Computed values

Compound  System  Method  Remark  Result
Ge(100)-(2×1), with one H on each dimer atom  etch step (*Ge)2(*GeH)Ge• + CH3F(g) → (*Ge)2(*GeH)GeF + CH3(g) (the dangling bond taking F from CH3F), 1.28 nm² cell  r2SCAN+rVV10  this method missed its lab check on barriers; semilocal DFT tends to lower or remove radicals' barriers  activation barrier (from the adsorbed state) 1.04 eV; transition-state energy (relative to the separated reactants) 0.82 eV; reverse barrier (from the adsorbed products) 1.06 eV; overall barrier (largest rise from any state to a later one, desorption included) 1.04 eV
amorphous SiO2 surface with an F coverage of 4.1 nm⁻²  etch step (*O)SiF3 + F(g) → *O• + SiF4(g) (F• breaking the last Si-O back bond, from the Si side; once the site has reacted with 1 HF), Si site with initial d(Si–F) = 1.56, 1.56, 1.57 Å and d(Si–O) = 1.60 Å, 1.45 nm² supercell  HSE06-D3(BJ)//r2SCAN+rVV10  this method missed its lab check on barriers; one patch of a glass that a learned potential made; one site of one small amorphous model; semilocal DFT tends to lower or remove radicals' barriers; the surface is metastable, as it has a lower form  activation barrier (from the adsorbed state) 0.03 eV; transition-state energy (relative to the separated reactants) -0.02 eV; reverse barrier (from the adsorbed products) 0.78 eV; overall barrier (largest rise from any state to a later one, desorption included) 0.25 eV
β-Si3N4(0001) with surface group densities of 6.0 nm⁻² for OH and 6.0 nm⁻² for NH  etch step (*N)2(*NH)SiF + HF(g) → (*N)2SiF2···*NH2 (HF adding across the Si-N back bond (to *NH), with a neighbouring group of the surface as the proton's relay), computational cell spanning 1.50 nm² in the surface plane  RPBE//r2SCAN+rVV10  r2SCAN+rVV10 missed its lab check on barriers; the surface is metastable, as it has a lower form  activation barrier (from the adsorbed state) 1.42 eV
Si(100)-(2×1), with one H on each dimer atom  etch step (*Si)2(*SiH)SiH + I(g) → (*Si)2(*SiH)Si• + HI(g) (I• taking H), 1.18 nm² cell  rev-vdW-DF2//r2SCAN+rVV10  r2SCAN+rVV10 missed its lab check on barriers; a lower path may exist; semilocal DFT tends to lower or remove radicals' barriers; the gas has taken charge in one state, which semilocal DFT tends to put too low; the products lie above the transition state; the saddle covers only part of the step  activation barrier (from the adsorbed state) 0.19 eV; overall barrier (largest rise from any state to a later one, desorption included) 0.84 eV